Calculated properties

When the reaction Ge-O-H* + LaCp3 → Ge-O-La(C5H5)2* + CpH (next cycle's ligand exchange; following O-H* + GeCl4 → O-GeCl3* + HCl and then O-GeCl3* + H2O → O-GeCl2(OH)* + HCl and then O-GeCl2(OH)* + H2O → O-GeCl(OH)2* + HCl and then O-GeCl(OH)2* + H2O → O-Ge(OH)3* + HCl; the grafted Ge is bonded to one O of the surface) on α-cristobalite SiO2(101) with 4.9 single silanols per nm² (1.63 nm² cell) is calculated with transition-state theory on HSE06-D3(BJ)//r2SCAN+rVV10 (remark: r2SCAN+rVV10 missed its lab check on barriers; the products lie above the transition state), the log10(k/s⁻¹) from the adsorbed state at 100 °C is 5.5, the log10(k/s⁻¹) from the adsorbed state at 200 °C is 7.1, the log10(k/s⁻¹) from the adsorbed state at 300 °C is 8.1 and the log10(k/s⁻¹) from the adsorbed state at 400 °C is 8.9.